Simulation summary

| crystal | case | functional | remark | result |
|---|---|---|---|---|
| Be/Si co-doped rocksalt GaN with 12.5% Be and 12.5% Si on the cation sites | stress-free, one quasi-random Ga36Be6Si6N48 cell | HSE06 on r2SCAN+rVV10 geometries | not checked against measurements | highest filled level relative to the wurtzite phase's (aligned at the anions) -0.24 eV; lowest empty level relative to the wurtzite phase's (aligned at the anions) -0.98 eV |
| a (111) superlattice of rock-salt MgO and CaO | 3 and 1 cation planes in turn, stress-free, space group R-3m, pseudocubic axes a ≤ b ≤ c | DFT-LDA | not checked against measurements | lattice constant a 4.306 Å; lattice constant b 4.306 Å; lattice constant c 4.306 Å; volume per formula unit 19.96 Å³; largest deviation of a cell angle from 90° 0.2 degrees |